| Crystal | Space group | Theory | Result |
|---|---|---|---|
| BaRu2Sn2B (barium ruthenium tin boride) | P4/mmm | DFT-r2SCAN | electrons per atom (filled shells, Ba 5p) 5.9; band centre from the Fermi level (filled shells, Ba 5p) -14.03 eV; electrons per atom (filled shells, Ru 4d) 7.5; band centre from the Fermi level (filled shells, Ru 4d) -2.84 eV; electrons per atom (filled shells, Sn 5s) 1.5; band centre from the Fermi level (filled shells, Sn 5s) -7.91 eV |
| Y2Fe4RhB4 (yttrium iron rhodium boride) | Fmmm | DFT-r2SCAN | electrons per atom (filled shells, B 2p) 2.6; band centre from the Fermi level (filled shells, B 2p) -3.60 eV |
| RbHgFe2Br8 (rubidium mercury iron bromide) | P-1 | r2SCAN+U+rVV10 | electrons per atom (filled shells, Rb 4p) 6.0; band centre from the valence band top (filled shells, Rb 4p) -9.72 eV; electrons per atom (filled shells, Hg 5d) 10; band centre from the valence band top (filled shells, Hg 5d) -6.15 eV; electrons per atom (filled shells, Fe 3d) 6.1; band centre from the valence band top (filled shells, Fe 3d) -4.76 eV |
| TiTl2Cl4F2 | C2/m | r2SCAN+rVV10 | electrons per atom (filled shells, Cl 3p) 5.4; band centre from the valence band top (filled shells, Cl 3p) -1.70 eV; electrons per atom (filled shells, F 2p) 5.5; band centre from the valence band top (filled shells, F 2p) -3.58 eV |
| Sr2NiF6 (strontium nickel fluoride) | P4_2/mnm | r2SCAN+U | electrons per atom (filled shells, Ni 3d) 8.1; band centre from the valence band top (filled shells, Ni 3d) -1.36 eV; electrons per atom (filled shells, F 2p) 5.8; band centre from the valence band top (filled shells, F 2p) -2.36 eV |
| gypsum (CaSO4·2H2O) | - | r2SCAN+rVV10 | electrons per atom (filled shells, H 1s) 0.3; band centre from the valence band top (filled shells, H 1s) -6.24 eV; electrons per atom (filled shells, S 3p) 1.2; band centre from the valence band top (filled shells, S 3p) -5.71 eV; electrons per atom (filled shells, O 2p) 5.0; band centre from the valence band top (filled shells, O 2p) -2.59 eV |
| Ca3Ni8Ga | R3m | DFT-r2SCAN | electrons per atom (filled shells, Ni 3d) 9.0; band centre from the Fermi level (filled shells, Ni 3d) -1.72 eV; electrons per atom (filled shells, Ga 4s) 1.5; band centre from the Fermi level (filled shells, Ga 4s) -6.50 eV; electrons per atom (filled shells, Ga 4p) 2.5; band centre from the Fermi level (filled shells, Ga 4p) -3.40 eV |
| Zr-Pd-In compound Zr2Pd9In | P4/mmm | DFT-r2SCAN | electrons per atom (filled shells, In 5p) 1.9; band centre from the Fermi level (filled shells, In 5p) -3.79 eV |
| K-Hg-Bi compound K2Hg2Bi | Immm | r2SCAN+rVV10 | electrons per atom (filled shells, K 3p) 6.0; band centre from the Fermi level (filled shells, K 3p) -15.39 eV; electrons per atom (filled shells, Hg 5d) 10; band centre from the Fermi level (filled shells, Hg 5d) -7.56 eV; electrons per atom (filled shells, Bi 6s) 1.9; band centre from the Fermi level (filled shells, Bi 6s) -10.77 eV |
| Ca-Mg-Al compound Ca3MgAl | Cmcm | DFT-r2SCAN | electrons per atom (filled shells, Al 3p) 3.6; band centre from the Fermi level (filled shells, Al 3p) -1.20 eV |
| MoDyO4F | P2_1/c | DFT-r2SCAN | electrons per atom (filled shells, Dy 5d) 1.1; band centre from the valence band top (filled shells, Dy 5d) -2.97 eV; electrons per atom (filled shells, Mo 4d) 3.4; band centre from the valence band top (filled shells, Mo 4d) -3.65 eV; electrons per atom (filled shells, O 2p) 4.7; band centre from the valence band top (filled shells, O 2p) -1.91 eV |
| TiRbICl4 | C2/m | r2SCAN+rVV10 | electrons per atom (filled shells, Rb 4p) 6.0; band centre from the valence band top (filled shells, Rb 4p) -9.34 eV; electrons per atom (filled shells, Ti 3d) 2.5; electrons per atom (filled shells, I 5p) 5.5; band centre from the valence band top (filled shells, I 5p) -0.45 eV; electrons per atom (filled shells, Cl 3p) 5.4 |